{"compound": "KTaO3(110) on a Bi2Te3(0001) substrate", "method": "r2SCAN+rVV10", "separation work [J/m^2]": 0.21, "dipole-induced potential shift at the interface [eV]": -0.74}
{"compound": "MnAl(001) on a TaAs(001) substrate", "method": "r2SCAN+rVV10", "separation work [J/m^2]": 2.57}
{"compound": "V(110)/HfC(110) (rock salt structure) interface", "method": "r2SCAN+rVV10", "ideal work of separation (W_sep) [J/m^2]": 5.04, "adhesion work (no more than twice the surface energy of the metal) [J/m^2]": 5.04, "angle of contact [degrees]": 44}
{"compound": "CoGe2(201) on a Cu3NbS4(110) substrate", "method": "r2SCAN+rVV10", "remark": "this method failed a lab check: work of separation", "separation work [J/m^2]": 0.82}
{"compound": "Bi2MoO6(120) on a trigonal SiO2(10-10) substrate", "method": "r2SCAN+rVV10", "separation work [J/m^2]": 1.61, "dipole-induced potential shift at the interface [eV]": -0.52}
{"compound": "hexagonal GaN(0001)A on a Tm2O2S(0001) substrate", "method": "r2SCAN+rVV10", "separation work [J/m^2]": 2.48, "shortest distance across the interface [Å]": 1.90}
{"compound": "TiW(111) [bcc (111)] on a hexagonal C(0001) substrate", "method": "r2SCAN+rVV10", "remark": "the work of separation and contact potential missed their lab checks", "separation work [J/m^2]": 1.57, "contact potential difference (CPD) [eV]": -0.83}
{"compound": "InGaAs2(001) [zincblende (100)] on an InP(100) substrate, coincidence cell 2", "method": "r2SCAN+rVV10", "separation work [J/m^2]": 2.15}
{"compound": "Y3Al5O12(110) on an AlInAs2(112) [zincblende (110)] substrate", "method": "r2SCAN+rVV10", "separation work [J/m^2]": 1.10, "dipole-induced potential shift at the interface [eV]": -1.56}
{"compound": "Cu3VSe4(110) on a Ba3V2O8(01-12) substrate", "method": "r2SCAN+rVV10", "separation work [J/m^2]": 0.79, "dipole-induced potential shift at the interface [eV]": 2.30}
{"compound": "LaTe(100) on a Cu3NbS4(110) substrate", "method": "r2SCAN+rVV10", "remark": "this method failed a lab check: work of separation", "separation work [J/m^2]": 0.73}
{"compound": "P-3m1 SrMg2Bi2(10-11) on I-42d SiO2(101)", "method": "r2SCAN+rVV10", "separation work [J/m^2]": 0.47, "dipole-induced potential shift at the interface [eV]": -0.60}
{"compound": "Si(111) on a ScAl3N4(010) [wurtzite (11-20)] substrate", "method": "r2SCAN+rVV10", "separation work [J/m^2]": 1.95, "dipole-induced potential shift at the interface [eV]": 1.81}
{"compound": "MoSi2(001) on a BAs(100) substrate", "method": "r2SCAN+rVV10", "remark": "this method failed a lab check: work of separation", "separation work [J/m^2]": 1.94}
{"compound": "HfB12(111) on a Mg3Sb2(0001) substrate", "method": "r2SCAN+rVV10", "remark": "this method failed a lab check: work of separation", "separation work [J/m^2]": 1.60}
{"compound": "P42/mnm MgF2(100) on Fd-3m C(110)", "method": "r2SCAN+rVV10", "separation work [J/m^2]": 0.23, "dipole-induced potential shift at the interface [eV]": 0.13}
{"compound": "Sn(100)/LaScO3(010) (orthorhombic perovskite structure) interface", "method": "r2SCAN+rVV10", "remark": "this method failed a lab check: a work of adhesion's change between two substrates", "ideal work of separation (W_sep) [J/m^2]": 0.51, "adhesion work (no more than twice the surface energy of the metal) [J/m^2]": 0.51, "angle of contact [degrees]": 98}
{"compound": "Li2O(111) on a Si2N2O(100) substrate", "method": "r2SCAN+rVV10", "separation work [J/m^2]": 0.31, "dipole-induced potential shift at the interface [eV]": -0.21}
{"compound": "R-3m As(0001) on P63mc ZnS(0001)A [4H polytype]", "method": "r2SCAN+rVV10", "remark": "this method failed a lab check: work of separation", "separation work [J/m^2]": 0.51}
{"compound": "P4/mmm NbRu(101) on I41md NbAs(001)", "method": "r2SCAN+rVV10", "remark": "the work of separation and contact potential missed their lab checks", "separation work [J/m^2]": 2.84, "contact potential difference (CPD) [eV]": 0.04}
{"compound": "Bi2Se3(0001) on a Si(111) substrate", "method": "r2SCAN+rVV10", "separation work [J/m^2]": 1.30, "dipole-induced potential shift at the interface [eV]": 0.95}
{"compound": "K3AuO(100) on a WO3(001) substrate", "method": "r2SCAN+rVV10", "separation work [J/m^2]": 2.51, "shortest distance across the interface [Å]": 1.93}
{"compound": "cubic HfO2(110) on an AlPO4(10-10) substrate", "method": "r2SCAN+rVV10", "separation work [J/m^2]": 1.32, "dipole-induced potential shift at the interface [eV]": -1.93}
{"compound": "P63/mcm Zr5Al3C(0001) on Pm-3m TmAu(111)", "method": "r2SCAN+rVV10", "remark": "the work of separation and contact potential missed their lab checks", "separation work [J/m^2]": 3.15, "contact potential difference (CPD) [eV]": -0.51}